calcium- and niobium-codoped wurtzite GaN, with 25% and 12.5% of cation sites occupied, respectively, zero external stress, random alloy modelled by one Ga₃₀Ca₁₂Nb₆N₄₈ SQS by r²SCAN+rVV10 (remark: this method missed its lab check) → ion-clamped dielectric constant perpendicular to c 6.07, high-frequency relative permittivity ε_∞ along c 6.06
wurtzite Al0.67Sc0.33N with Mg on 2.08% of the cation sites and Si on 2.08% of the cation sites, stress-free, one quasi-random Al30Sc16SiMgN48 cell by r²SCAN+rVV10 (remark: this method missed its lab check) → ion-clamped dielectric constant perpendicular to c 4.96, high-frequency relative permittivity ε_∞ along c 5.22
wurtzite-type ZnO containing Sn at 2.08% of cation sites and charge-balancing cation vacancies at 2.08% of cation sites, zero external stress, random alloy modelled by one Zn₄₆SnO₄₈ SQS by DFT (LDA) (remark: the same calculation in r2SCAN+rVV10 missed its lab check; the gap is narrow, which makes responses unsure) → ion-clamped dielectric constant perpendicular to c 5.24, high-frequency relative permittivity ε_∞ along c 5.18